First-principles data

Within r²SCAN, CaErMg₂ in Fm-3m is found to have a density of 3.72 g/cm3 and a N(EF) of 0.82 per eV per atom.